First-principles data

According to PBEsol, Al2 As1 Ga2 P3 [P3m1, no. 156] has a volume of 20.9 Å3/atom.